DFT-r2SCAN gives M'-type TbTaO₄ a cell volume per atom of 12.3 Å³ per atom.
r²SCAN+rVV10 predicts that the 119Sn Mössbauer spectrum of tetragonal Cs₂BaSnO₄ (I4̄) has a Sn isomer shift relative to CaSnO₃ or SnO₂ of 0.59 mm/s, a nuclear quadrupole splitting of Sn of -0.62 mm/s, a tin electric field gradient (V_zz) of 7.45 ×10²¹ V/m² and an EFG asymmetry parameter η at the Sn site of 0.00.
DFT-r2SCAN gives Y2CoRhB2N2 (P-4m2) (remark: metallic, and in good metals electrons carry most of the heat) a ratio of bulk modulus to shear modulus of 1.91, a P-wave velocity V_P of 7.17 km s⁻¹, a shear-wave speed c_s of 3.98 km s⁻¹, a mean acoustic wave velocity of 4.44 km s⁻¹, a θ_D of 578 K and a minimum phonon thermal conductivity of 1.6 W/(m·K).
DFT-r2SCAN predicts that Rb3Rh2O4 (Cmcm) has an electron DOS mass m_de of 17 m₀, a conduction band effective density of states N_c at 300 K of 1.8e+21 cm⁻³, an energy difference from the first conduction band to the next with the same spin of 0.02 eV, a hole effective mass of 8.5 m₀, a DOS effective mass m*_DOS (holes) of 16 m₀ and a hole effective density of states (Nv) at 300 K of 1.6e+21 cm⁻³.
DFT-HSE06 gives Hf3Se4 (P63/m) a calculated band-gap energy (incl. SOC) of 0.00 eV.
DFT-r2SCAN predicts that tetragonal Ag₂ZnAl₃ (P4/mmm) has a hyperbolic spectral bandwidth Δ(ħω) of 0.00 eV and an average imaginary part of the interband relative permittivity (800–2500 nm) of 60.
r²SCAN shifted to the HSE06 gap gives Cs2KNpO5 (Immm) a refractive index extrapolated to infinite wavelength of 1.87, an optical dielectric constant of 3.49, an index of refraction at 589 nm of 1.92, an optical birefringence (λ → ∞) of 0.043, a birefringence value (Δn) at λ = 589 nm of 0.037 and an Abbe number of 21.
DFT-r2SCAN predicts that orthorhombic BiCmS₃ (Pnma) has a nearest-neighbour bond length d(Bi–S) of 2.64 angstrom and a Cm–S nearest-neighbor distance of 2.72 angstrom.
DFT-r2SCAN gives tetragonal Hf₂TaAl (P4/mmm) a wavelength at the reflectance minimum of 610 nm and a reflectivity at the dip of 46 %.
DFT-r2SCAN gives NaPdPb (Fmmm) a mean Bader effective charge Q_B of Na of 0.79 e, a mean Bader effective charge Q_B of Pd of -0.71 e and a mean Bader effective charge Q_B of Pb of -0.08 e.
r²SCAN+U gives Ac3Al2VO9 (P-3m1) a cell volume per atom of 11.9 Å³ per atom.
DFT-r2SCAN gives orthorhombic Sc₆IrCu₂ (Immm) a formation enthalpy of -0.39 eV per atom.
DFT-r2SCAN gives hexagonal Zr₂TaB₆ (P6/mmm) a number of 4d electrons per zirconium atom in filled states of 3.0, a normalized first moment of the occupied Zr 4d projected density of states about E_F of -4.36 eV, a number of 5d electrons per tantalum atom in filled states of 3.8, a normalized first moment of the occupied Ta 5d projected density of states about E_F of -4.40 eV, a number of 2p electrons per boron atom in filled states of 2.5 and a normalized first moment of the occupied B 2p projected density of states about E_F of -5.67 eV.
r²SCAN+rVV10 predicts that monoclinic GeSeS (P2₁/c) has an occupied S 3p band center relative to the valence band maximum of -2.44 eV.
DFT-r2SCAN gives tetragonal Sr₂AgIn₄Al₃ (P4̄m2) a bare conduction-electron plasma energy E_p of 4.32 eV, a lowest of the three principal unscreened plasma energies of 2.26 eV, a first (lowest) plasmon energy of 11.57 eV, a solar absorptance at zero transmittance of 39 %, a visible light transmittance of a 10 nm film of 16 % and a hyperbolic spectral bandwidth Δ(ħω) of 0.00 eV.
DFT-r2SCAN predicts that rhombohedral Li(O₂)₄ (R3̄m) has a reflectance at a wavelength of 450 nm of 11 %, a reflectance at a wavelength of 550 nm of 6 %, a reflectance at a wavelength of 633 nm of 3 % and a reflectance at a wavelength of 650 nm of 3 %.